gas-phase dissociation ScCl2(OEt) → ScCl(OEt) + Cl by CCSD(T)//ωB97X-D3(BJ) (remark: not checked against measurements) => bond dissociation energy at 0 K 5.32 eV
the gas-phase dissociation Ta(NtBu)H3 → TaH3 + NtBu by ωB97M-V//ωB97X-D3(BJ) (remark: not checked against measurements) => bond dissociation energy at 0 K 6.51 eV